{"compound": "bare GaAs(110)", "system": "surface As atom (bonded to 3 Ga, and to Ta of the adsorbate; 0.2 Å below the adsorbate-free surface's top heavy atom) beside intact adsorbed TaCl5, coverage 0.74 per nm²", "method": "PBEsol ΔSCF on r²SCAN+rVV10 geometries", "remark": "its lab check passed, but had no case like this", "core-level As 3d5/2 binding-energy shift (relative to the substrate's own line) [eV]": 0.13}
{"compound": "clean InAs(110) slab", "system": "surface As atom (bonded to H and 3 In; 0.4 Å below the adsorbate-free surface's top heavy atom) beside the adsorbed product of the step H2O → OH* + H* (H2O dissociates at a bond to H), coverage 0.64 per nm²", "method": "r²SCAN ΔSCF on r²SCAN+rVV10 geometries", "remark": "its lab check passed, but had no case like this; the product may have lower forms", "core-level As 3d5/2 binding-energy shift (relative to the substrate's own line) [eV]": 0.61, "initial-state part of the As 3d5/2 shift (relative to the substrate's own line) [eV]": 0.18, "final-state (screening) part of the As 3d5/2 shift (relative to the substrate's own line) [eV]": 0.43}